Formula & Space group & System & Method & Density of states within about 0.2 eV of the Fermi energy [states/eV per atom] \\
\hline
zirconium hafnium silicide ZrHf$_{3}$Si$_{4}$ & Pm & lattice parameters set to ZrTi$_{3}$Si$_{4}$ values & DFT (PBE) & 0.212 \\